{"compound": "Ac1 Ca1 Zn2", "space_group": "Fm-3m, cubic", "method": "r2SCAN, for the best-conducting or the mean polarisation", "energy of the lowest-lying plasmon mode for the most conducting or the mean polarization [eV]": 11.34}
{"compound": "eta2-CuAl", "method": "r2SCAN, for the best-conducting or the mean polarisation", "remark": "above a zero of ε1 at 1.62 eV that is too damped to count", "energy of the lowest-lying plasmon mode for the most conducting or the mean polarization [eV]": 16.54}
{"compound": "DyCuSn", "space_group": "P63mc", "system": "wavelength: 231, thickness: 10", "method": "r2SCAN, for the best-conducting or the mean polarisation", "remark": "above a zero of ε1 at 0.45 eV that is too damped to count", "energy of the lowest-lying plasmon mode for the most conducting or the mean polarization [eV]": 13.99}
{"compound": "Sc4Bi3Se", "space_group": "R-3m", "method": "r2SCAN, for the best-conducting or the mean polarisation", "remark": "above a zero of ε1 at 0.75 eV that is too damped to count", "energy of the lowest-lying plasmon mode for the most conducting or the mean polarization [eV]": 15.72}
{"compound": "Al2 C1 Hf4 N1", "space_group": "P-3m1, trigonal", "method": "r2SCAN, for the best-conducting or the mean polarisation", "remark": "above a zero of ε1 at 1.15 eV that is too damped to count", "energy of the lowest-lying plasmon mode for the most conducting or the mean polarization [eV]": 17.34}
{"compound": "Cd8 Li3", "space_group": "R-3m, rhombohedral", "method": "r2SCAN+rVV10, for the best-conducting or the mean polarisation", "energy of the lowest-lying plasmon mode for the most conducting or the mean polarization [eV]": 8.58}
{"compound": "RhZn6", "space_group": "Cmmm", "method": "r2SCAN, for the best-conducting or the mean polarisation", "energy of the lowest-lying plasmon mode for the most conducting or the mean polarization [eV]": 13.80}
{"compound": "Mg1 N5 Ti4", "space_group": "I4/m, tetragonal", "system": "wavelength: 633, thickness: 10", "method": "r2SCAN, for the best-conducting or the mean polarisation", "energy of the lowest-lying plasmon mode for the most conducting or the mean polarization [eV]": 2.26}
{"compound": "Heusler ScCu2In", "space_group": "Fm-3m, cubic", "method": "r2SCAN+rVV10, for the best-conducting or the mean polarisation", "remark": "above a zero of ε1 at 1.02 eV that is too damped to count", "energy of the lowest-lying plasmon mode for the most conducting or the mean polarization [eV]": 13.23}
{"compound": "Cr5SiB2", "space_group": "I4/mcm", "method": "r2SCAN, for the best-conducting or the mean polarisation", "remark": "above a zero of ε1 at 0.46 eV that is too damped to count", "energy of the lowest-lying plasmon mode for the most conducting or the mean polarization [eV]": 22.65}
{"compound": "La4 Mg1 O12 Ti3", "space_group": "P-1, triclinic", "method": "r2SCAN, for the best-conducting or the mean polarisation", "remark": "above a zero of ε1 at 0.11 eV that is too damped to count", "energy of the lowest-lying plasmon mode for the most conducting or the mean polarization [eV]": 1.01}
{"compound": "C1 Ga1 Hf2", "space_group": "P63/mmc, hexagonal", "method": "r2SCAN, for the best-conducting or the mean polarisation", "remark": "above a zero of ε1 at 1.33 eV that is too damped to count", "energy of the lowest-lying plasmon mode for the most conducting or the mean polarization [eV]": 16.35}
{"compound": "Fe3 Si1 V2", "space_group": "I41/amd, tetragonal", "method": "r2SCAN, for the best-conducting or the mean polarisation", "remark": "above a zero of ε1 at 0.47 eV that is too damped to count", "energy of the lowest-lying plasmon mode for the most conducting or the mean polarization [eV]": 19.28}
{"compound": "HoCoSn", "space_group": "Pnma", "method": "r2SCAN, for the best-conducting or the mean polarisation", "remark": "above a zero of ε1 at 0.16 eV that is too damped to count", "energy of the lowest-lying plasmon mode for the most conducting or the mean polarization [eV]": 14.87}
{"compound": "Cu2 Ga3 Y3", "space_group": "Cmcm, orthorhombic", "method": "r2SCAN, for the best-conducting or the mean polarisation", "remark": "above a zero of ε1 at 2.17 eV that is too damped to count", "energy of the lowest-lying plasmon mode for the most conducting or the mean polarization [eV]": 13.71}
{"compound": "Ge3 Y1", "space_group": "Cmcm, orthorhombic", "method": "r2SCAN, for the best-conducting or the mean polarisation", "energy of the lowest-lying plasmon mode for the most conducting or the mean polarization [eV]": 16.13}